DFT results

## Cs3Pb2Cl9 (P-3m1)
r2SCAN+rVV10 results
occupied Cl 3p band center relative to the Fermi level: -2.54 eV

## La4Bi2PTe (P2/m)
r2SCAN+rVV10 results
occupied Bi 6p band center relative to the Fermi level: -2.05 eV
3p-projected electron count per P site in the occupied bands: 3.9
occupied P 3p band center relative to the Fermi level: -2.55 eV
5s-projected electron count per Te site in the occupied bands: 1.6
occupied Te 5s band center relative to the Fermi level: -12.06 eV
5p-projected electron count per Te site in the occupied bands: 4.4

## Sn4AsTe3 (P4/mmm)
r2SCAN+rVV10 results
occupied As 4p band center relative to the Fermi level: -2.55 eV
5s-projected electron count per Te site in the occupied bands: 1.8
occupied Te 5s band center relative to the Fermi level: -11.48 eV
5p-projected electron count per Te site in the occupied bands: 4.3
occupied Te 5p band center relative to the Fermi level: -3.08 eV

## ScSnTe3 (P21/m)
r2SCAN+rVV10 results
occupied Te 5s band center relative to the Fermi level: -10.86 eV
5p-projected electron count per Te site in the occupied bands: 4.4
occupied Te 5p band center relative to the Fermi level: -2.26 eV

## AgSn2SbSe4 (P2/m)
r2SCAN+rVV10 results
occupied Sb 5s band center relative to the Fermi level: -9.09 eV
5p-projected electron count per Sb site in the occupied bands: 2.5
4p-projected electron count per Se site in the occupied bands: 4.5
occupied Se 4p band center relative to the Fermi level: -3.49 eV

## Tl3Pb2CeTe6 (C2/m)
r2SCAN+rVV10 results
occupied Te 5p band center relative to the Fermi level: -1.70 eV

## Ba3YMnS6 (R-3c)
r2SCAN+rVV10 results
occupied S 3p band center relative to the Fermi level: -2.53 eV

## ordered LaSb0.25As0.5P0.25 (P2/m)
r2SCAN+rVV10 results
occupied P 3p band center relative to the Fermi level: -1.61 eV